DFT results

Calculations on the reaction [C6H6N]* + MoO2Cl2 → Cl* + [C6H6N]MoO2Cl at a full inhibitor layer of aniline (bound by aniline + NH2* → C6H6N* + NH3; 3.8 per nm²), less one molecule per cell, on aminated m-HfO$_2$(001) slab carrying bridge-bonded NH$_2$ (3.8 nm⁻²) and bridge-bonded OH (3.8 nm⁻²) (1.06 nm² periodic slab model) with ωB97M-V//r2SCAN+rVV10 (remark: not checked against measurements; in the adsorbed product the ligand only bridges to the surface; the slab has a lower form) yield a reaction energy (from the separated reactants to the adsorbed products) of -1.50 eV.
With r2SCAN+rVV10, we obtain for the reaction O-H* + Hf(OtBu)4 → O-Hf(OtBu)3* + tBuOH (Hf(OtBu)4 = tetrakis(tert-butoxo)hafnium) on H/O/TiN(111) with a full O layer on the next-layer N sites and an H:O ratio of 1:3, H sitting on O (1.62 nm² periodic slab model) (remark: not checked against measurements) a reaction energy (from the separated reactants to the separated products) of -1.58 eV.
Calculations on the reaction OH* + PhPO3H2 → C6H6O3P* + H2O (PhPO3H2 = phenylphosphonic acid) on amorphous SiO$_2$ with a methylated surface, used as a model of SiOCH, having 2.8 Si-CH$_3$ and 1.4 OH per square nanometer (1.45 nm² periodic slab model) with optB88-vdW//r2SCAN+rVV10 (remark: not checked against measurements; one patch of a glass that a learned potential made; the slab may have a lower form) yield a reaction energy (from the separated reactants to the adsorbed products) of -0.94 eV, a reaction energy (from the separated reactants to the separated products) of -0.44 eV, a reaction energy (from the separated reactants to the separated products, with the surface annealed) of -0.63 eV and a desorption energy of the gaseous product of 0.50 eV.
With rev-vdW-DF2//r2SCAN+rVV10, we obtain for the reaction [C6H5FN]* + Ru(tmm)(CO)3 → [C6H5FN]Ru(tmm)(CO)2* + CO (Ru(tmm)(CO)3 = tricarbonyl(trimethylenemethane)ruthenium) at a full inhibitor layer of FC6H4NH2 (bound by FC6H4NH2 → C6H5NF* + ½ H2; 2.5 per nm²) on clean Ru(0001) surface (1.57 nm² periodic slab model) (remark: not checked against measurements) a reaction energy (from the separated reactants to the adsorbed products) of -1.03 eV and a reaction energy (from the separated reactants to the separated products) of 0.77 eV.
With rev-vdW-DF2//r2SCAN+rVV10, we obtain for the reaction Mn(iPr-amd)2 → C16H33MnN4* + H* (by C-H scission; Mn(iPr-amd)2 = bis(N,N'-diisopropylacetamidinato)manganese) on clean Cu(111) surface (1.48 nm² periodic slab model) (remark: not checked against measurements) a reaction energy (from the separated reactants to the adsorbed products, with the surface annealed) of -1.32 eV.
With r2SCAN+rVV10, we obtain for the reaction Hf(NMe2)4 → Hf(NMe2)3* + NMe2* (Hf(NMe2)4 = tetrakis(dimethylamido)hafnium) at a full inhibitor layer of diethyl disulfide (bound by Et2S2 → 2 C2H5S*; 2.7 per nm²) on clean W(110) surface (1.48 nm² periodic slab model) (remark: not checked against measurements; a product has no bond to the surface, and might desorb; includes a rearrangement of the surface; the inhibitors move aside, over an unknown barrier) a reaction energy (from the separated reactants to the adsorbed products) of 0.15 eV.